1. amorphous TiO2 with 4.1 OH/nm², reaction O-[C4H12NSi]* + HfCl4 → O-HfCl3* + [C4H12NSi]Cl* at a full inhibitor layer of bis(dimethylamino)dimethylsilane (bound by SiMe2(NMe2)2 + H* → SiC4H12N* + C2H7N; 2.0 per nm²), surface cell area 1.46 nm²: r2SCAN+rVV10 (remark: one patch of a glass that a learned potential made) interatomic distance between the reacting silicon and chlorine atoms at the transition state 2.33 angstrom, interatomic distance between the reacting hafnium and oxygen atoms at the transition state 2.06 angstrom, interatomic distance between the reacting silicon and oxygen atoms at the transition state 2.04 angstrom, interatomic distance between the reacting hafnium and chlorine atoms at the transition state 2.66 angstrom
2. Si substituting for Mo at the coincidence interface of tetragonal MoSi2(110) with Si-terminated 3C-SiC(111), substituting for Mo 1.4 Å from the interface plane, one antisite atom per 0.71 nm², matched at 4:9 surface cells, rotated by 0.1°, SiC strained by -2% and -2.3%: r²SCAN (remark: not checked against measurements; an idealized interface, with no sites tried inside the SiC) impurity segregation energy with respect to a substitutional lattice site in bulk MoSi2 (negative if bound) -2.56 eV
3. polar orthorhombic HfO2 (space group Pca2₁), film orientation (001), biaxial strain ε = -3%: G0W0@r2SCAN on r2SCAN+rVV10 geometries (remark: not checked against measurements) calculated band gap 6.5 eV
4. rutile SnO2 (space group P42/mnm), Al on Sn's site next to a vacancy of O, charge +2, spin 1/2, about Cs symmetry, nucleus: O with 1 Al at 2.03 Å and 2 Sn at 2.24 to 2.26 Å, with the most spin: HSE spin-up minus spin-down p occupation in the atom's PAW sphere 0.700 electrons
5. Si(100)-(2×1), with one H on each dimer atom, gain peak (mostly the symmetric C-H stretch of CH3 bonded to C) in the infrared difference spectrum (after less before, reacting groups only, field normal to the surface, 20 cm-1 line width) of the step Si-H* + Si(nPr)Cl3 → Si-Si(nPr)Cl2* + HCl, 1.2 nm² cell: r2SCAN+rVV10 (remark: not checked against measurements; this method's intensities are noisy on Si and Ge, and weak ones by twofold or more; the product may have lower forms) infrared intensity per cell of a single line as high as the gain peak 9.7 km/mol
6. CH3CNCH3 on Al/Ir-terminated IrAl(110): optB88-vdW//rev-vdW-DF2 (remark: the same calculation in rev-vdW-DF2 missed its lab check) ΔEf (vs. CH4(g), NH3(g), H2(g)) 2.05 eV
7. Ta5As4 (space group I4/m), r2SCAN structure: r2SCAN with spin–orbit coupling ballistic conductance per unit area across the (001) plane 0.265 ×10¹⁵ S/m², ballistic conductance per unit area across the (100) plane 0.167 ×10¹⁵ S/m², ballistic conductance per unit area across the (110) plane 0.164 ×10¹⁵ S/m², ballistic conductance per unit area across the (101) plane 0.255 ×10¹⁵ S/m², ballistic conductance per unit area across the (111) plane 0.248 ×10¹⁵ S/m²
8. Al (space group Fm-3m), cleavage through a sheet of Cr on Al sites in the (111) plane, 3.63 Cr per nm² or 1 per 4 primitive cells of the plane, neutral cell, cut between atomic planes 2.30 Å apart: r²SCAN unrelaxed separation energy at an opening displacement of 2.2 Å 1.796 J/m^2, unrelaxed cleavage energy at full separation 2.001 J/m^2
9. aqueous ligand exchange [CrCl(H2O)5]²⁺ + Cl⁻ → [CrCl2(H2O)4]⁺ + H2O: r2SCAN-D4/SMD//B3LYP-D4 with no outer waters (remark: the same calculation in ωB97M-V/SMD missed its lab check; the method's mean absolute error on like measurements is 8.8 log units) log10 of the association constant at 25 °C 11.2
10. tetragonal GeSi3 (space group P-4m2, No. 115), substitutional selenium on the germanium site, ordered alloy, elemental reference states for all atomic chemical potentials: r2SCAN with HSE06 band edges (remark: not checked against measurements) defect formation energy E^f for a mid-gap Fermi level 1.25 eV, favored charge state for the Fermi level at the gap center 1 e
11. monoclinic HfO2(001) between Ti3AlC(001) electrodes, O atom (bonded to 4 Hf at 2.06 to 2.33 Å; 3.9 Å into the monoclinic HfO2(001) from the electrode's outer plane) in a stack: r2SCAN ΔSCF (remark: atoms' shifts narrowly missed their lab check; one small model of the interface; the stack's own moments are left out; the shift's zero is unsure by a few tenths of an eV) O 1s CLS vs. mean BE in m-HfO2(001) at 3–5.5 Å from the metal 0.14 eV
12. anatase TiO2 with 1 Ga for Ti and 1 interstitial Li in 16 formula units, lowest arrangement found, stress-free, space group C2, the ideal anatase cell's axes a ≤ b: r2SCAN+rVV10 (remark: not checked against measurements; includes local shifts around the defects) site-averaged Ti polar displacement δa 0.003 angstrom, avg. Ti polar shift ∥ b 0.003 angstrom, site-averaged Ti polar displacement δc 0.000 angstrom, ionic polarisation (point-charge model, formal valences) 0.4 μC cm⁻²
13. zinc-blende indium phosphide, indium self-interstitial, charge +2, spin 1/2, about Td symmetry, nucleus: In with 4 P at 2.62 Å and 6 In at 3.14 Å, part of the defect and with the most spin: r2SCAN on HSE06 geometries (remark: the isotropic part lacks core polarization; in a test radical the isotropic part was over 25% off the all-electron value) isotropic part of the ¹¹⁵In hyperfine interaction 6744 MHz, axial component of the ¹¹⁵In hyperfine tensor, (A∥ − a_iso)/2 0.00 MHz
14. Cu2O(100) with 5.6 bridging OH per nm² (a model of copper's native oxide), reaction [C4H9O3P]H* + Ru(EtCp)2 → [C4H9O3P]Ru(EtCp)* + EtCpH (Ru(EtCp)2 = bis(ethylcyclopentadienyl)ruthenium) at a full inhibitor layer of butylphosphonic acid (bound by BuPO3H2 + OH* → PC4H10O3* + H2O; 5.6 per nm²), 1.43 nm² cell, gas at 10 Pa: transition-state theory on rev-vdW-DF2//r2SCAN+rVV10 (remark: not checked against measurements; a surface atom is drawn up, over an unknown barrier; crowded by its periodic images; from a constrained structure, not a true saddle; the final products' energy is unknown; with estimated vibrations) log10(net TOF / s⁻¹) at 150 °C, without competing reactions -94.6, log10(net TOF / s⁻¹) at 250 °C, without competing reactions -76.6, log10(net TOF / s⁻¹) at 350 °C, without competing reactions -64.3
15. tetragonal YCo2B2 (space group I4/mmm, No. 139), r2SCAN-relaxed structure: r2SCAN with spin–orbit coupling + Boltzmann transport with a constant mean free path (remark: the same calculation in r2SCAN missed its lab check) Hall carrier concentration nH at 295 K (from the magnitude of the mean RH) 2.84 ×10²² cm⁻³, Hall mobility at 295 K normalized to a 1 nm mean free path 1.53 cm²/Vs
16. bcc Mo(110) / Al2Mo-terminated R-3c Al5Mo(0001) junction, bottom-to-top order, commensurate at 15:5 surface unit cells, ≤2.7% strain, close-packed directions aligned: r²SCAN (remark: an idealized interface) interface interlayer spacing, Mo below, Al5Mo above 2.27 angstrom, nearest-neighbour Mo–Al distance from the lower Mo to the upper Al5Mo 2.61 angstrom, shortest Mo-Mo distance (between the lower Mo and the upper Al5Mo) 2.73 Å
17. clean RuAl(110) surface, surface Ru atom (bonded to 6 Al and 4 Ru, and to Ti of the adsorbate; 0.1 Å below the adsorbate-free surface's top heavy atom) beside reacted TiCl4 (split into Cl3Ti (on Al and Ru) and Cl (on Al and Ru)), coverage = 1.00/nm2: RPBE ΔSCF on r2SCAN+rVV10 geometries (remark: its lab check passed, but had no case like this; its calibration, in a metal, may not carry over; other products may be lower) Ru 3d5/2 BE (vs. EF, one-point calibration to experiment) 279.16 eV
18. hexagonal YMgGa (space group P-62m, No. 189), r2SCAN-relaxed structure: r2SCAN + Boltzmann transport with a constant relaxation time (remark: this method missed its lab check on Hall coefficients for a constant mean free path; the mean Hall coefficient's sign depends on the scattering that is assumed; so anisotropic that a polycrystal's value can lie far from the mean) weak-field ordinary Hall coefficient at 295 K with the magnetic field along the a axis -33.1 ×10⁻¹⁰ m³/C, ordinary weak-field Hall coefficient at 295 K with the field along the c axis (negative for electron-like carriers) 230 ×10⁻¹⁰ m³/C, low-field ordinary Hall constant at 295 K, averaged over field directions (positive if hole-like) 54.7 ×10⁻¹⁰ m³/C
19. GeH4 + SiH2 → GeH3SiH3 (insertion, gas phase): collision theory for hard spheres 5 Å across (remark: not checked against measurements; no saddle was found, and the real rate may be far lower; may be far slower at low pressure) log10 of an upper limit on the rate constant (cm³ molecule⁻¹ s⁻¹) at 100 °C in the high-pressure limit -9.3, log10 of an upper limit on the rate constant (cm³ molecule⁻¹ s⁻¹) at 200 °C in the high-pressure limit -9.3, log10 of an upper limit on the rate constant (cm³ molecule⁻¹ s⁻¹) at 300 °C in the high-pressure limit -9.2, log10 of an upper limit on the rate constant (cm³ molecule⁻¹ s⁻¹) at 400 °C in the high-pressure limit -9.2
20. α-cristobalite SiO2(101) with 4.9 single silanols per nm², reaction O-H* + SiH2I2 → O-SiH2I* + HI (first ligand exchange), 1.63 nm² cell: transition-state theory on rev-vdW-DF2//r2SCAN+rVV10 (remark: r2SCAN+rVV10 missed its lab check on barriers) lg(r/s⁻¹) per free surface site, gas → TS, 1 Torr, 100 °C -4.5, lg(r/s⁻¹) per free surface site, gas → TS, 1 Torr, 200 °C -3.6, lg(r/s⁻¹) per free surface site, gas → TS, 1 Torr, 300 °C -3.0, lg(r/s⁻¹) per free surface site, gas → TS, 1 Torr, 400 °C -2.6, log10 k (s⁻¹) for barrier crossing from the adsorbed state, 100 °C 2.6, log10 k (s⁻¹) for barrier crossing from the adsorbed state, 200 °C 4.5
21. amorphous InGaZnO4 with 6.9 OH/nm², reaction O-Ta(NtBu)(NEt2)2* + H2O → O-Ta(NtBu)(NEt2)(OH)* + HNEt2 (co-reactant's ligand exchange; following O-H* + Ta(NtBu)(NEt2)3 → O-Ta(NtBu)(NEt2)2* + HNEt2; the grafted Ta is bonded to two O of the surface), 1.16 nm² supercell: RPBE//r2SCAN+rVV10 (remark: not checked against measurements; one patch of a glass that a learned potential made; the reference surface relaxed to a lower form) adsorption energy before reaction (negative if bound) -0.30 eV, energy change on going from the separated reactants to the separated products -0.97 eV, best-site reaction energy including product desorption, from separated reactants to separated products (best of the sites found) -0.83 eV, energy of reaction from isolated reactants to adsorbed products, before any product desorbs -0.25 eV, desorption energy E_des (gaseous product) -0.72 eV
22. bare TiN(100), tetrakis(dimethylamido)hafnium adsorbed on a full inhibitor layer of butanethiol (bound by BuSH → C4H9S* + ½ H2; 5.6 per nm²), less one molecule per cell,, 1.78 nm² cell, gas at 10 Pa: transition-state theory on r2SCAN+rVV10 (remark: not checked against measurements; its electronic state is in doubt; the reference layer relaxed to a lower form; with estimated vibrations) log10 θeq of the intact molecule at 250 °C, neglecting reactions -10.0
23. indium zinc oxide (amorphous, 1 In per 2 Zn), O atom (neighbours In at 2.06 Å (which has 5 O), In at 2.08 Å (4 O), In at 2.09 Å (5 O)), undefected host, quenched structure no. 2: LAK ΔSCF on r2SCAN geometries (remark: not checked against measurements; a learned potential made the glass) O 1s BE shift vs. mean O BE of the defect-free film 0.23 eV
24. the gas-phase reaction Hf(OMe)3(OiPr) → Hf(OMe)3 + OiPr: PBE0-D3(BJ) (remark: not checked against measurements) bond dissociation enthalpy at 298 K 472.3 kJ mol⁻¹, reaction entropy at 298 K and 1 bar 205 J/(mol K)